r²SCAN gives a Ga atom (bonded to 5 O; 2.79 Å from the defect) at an O vacancy holding one H (charge +1; as H on metal; the missing O was bonded to 1 In, 1 Ga and 1 Zn; nearest metals Ga at 2.0 Å, In at 2.3 Å, Zn at 2.5 Å, Ga at 2.8 Å and Ga at 3.2 Å) in amorphous InGaZnO4 (remark: such values missed their lab check; a learned potential made the glass) a C_Q (e²qQ/h) of ⁷¹Ga of 17.7 MHz and an asymmetry parameter η of the electric field gradient tensor of 0.06.